First-principles data

Within r2SCAN+rVV10, the band of the rock of CH3 bonded to N (mixed with the antisymmetric deformation of CH3 bonded to N; the highest in wavenumber of 3 such; 3 modes per cell) at the reacting site after the step Zn-O-H* + Hf(NMe2)4 → Zn-O-Hf(NMe2)3* + HNMe2 (earlier: ZnMe2 binds at O-H and loses Me as CH4, then H2O replaces the grafted group's Me with OH, releasing CH4) on (101) surface of α-cristobalite SiO2 with 4.9 Q³ silanols/nm² (cell covering 1.6 square nanometres) (remark: such values missed their lab check in r2SCAN+rVV10; the product may have lower forms) is found to have a harmonic vibrational frequency of the band's lowest mode of 1255 cm^-1 and a harmonic wave number of the uppermost mode in the band of 1282 cm^-1.
The band of the bend of SiH bonded to three Si (8 modes per cell) beside the reacting site before the step GaCl3(g) → GaCl2* + Cl* (at two bonded surface atoms (bare Si and bare Si)) on Si(110) with adsorbed H covering the rest of the surface (cell covering 1.3 square nanometres) was studied in r2SCAN+rVV10, where its harmonic vibrational frequency of the band's lowest mode equals 605 cm^-1 and its harmonic wave number of the uppermost mode in the band equals 643 cm^-1.